First-principles data

formula; system; functional; remark; quadrupole coupling C_Q of ¹⁷O [MHz]
underdense amorphous InGaZnO4 of density 5.24 g/cm³; "O atom (bonded to 3 In; to 4 In without the defect; 3.60 Å from the defect) at an O vacancy holding one H (charge -1; as H on metal; the missing O was bonded to 2 In and 1 Zn; nearest metals In at 1.6 Å, In at 1.8 Å, Zn at 2.2 Å, Zn at 2.6 Å and In at 3.4 Å)"; LAK on r2SCAN geometries; "such values missed their lab check; a learned potential made the glass; metals trap two of the electrons, and in HSE06 such forms are almost never as stable as charge +1"; 4.47